DFT-r2SCAN run on Ta2N (P-3m1, no. 164), unsupported 3.92-nm-thick nanosheet with (0001) faces, made, 24 atomic layers thick, Ta surface and N subsurface layers 1.26 Å apart on each side before relaxation, [11-20] transport at 300 K, resolved by projection onto atom-centered spheres finished: G_surf/G_total (ballistic, surface states having over 75% of their weight within 5 Å of the surface) = 0.0 %
DFT-r2SCAN run on PtAl (P213, no. 198), unsupported 4.88-nm-thick nanosheet with (100) faces, made, projected on atom-centered spheres, at 300 K, transport along the better-conducting in-plane <100> axis, 40 atomic layers thick, two Al/Pt surfaces each cut 0.92 Å above the adjacent Al/Pt layer finished: G_surf/G_total (ballistic, surface states having over 75% of their weight within 5 Å of the surface) = 27 %
DFT-r2SCAN run on TiSi2 (Fddd, no. 70), unsupported 2.98-nm-thick nanosheet with (001) faces, made, lattice parameters a < b < c, film of 14 atomic layers with ordered nitrogen adsorption on the top side (5.1 atoms nm⁻²), conduction along [1-10] at 300 K, resolved by projection onto atom-centered spheres (remark: magnetic here, unlike the bulk, perhaps spuriously; functionals differ widely on its moments) finished: G_surf/G_total (ballistic, surface states having over 75% of their weight within 5 Å of the surface) = 4 %